compound  space group  method  calculated absorption onset relative to the band gap [eV]  E_onset (direct absorption, α = 10/μm) [eV]  direct absorption coefficient at 589 nm [per μm]  ideal solar conversion efficiency of a 0.5 micron thick PV cell without phonon-assisted absorption [%]
NpMgTl2Se4  P2/m  r2SCAN+rVV10 shifted to the HSE06 gap  0.53  2.30  4.2  18.8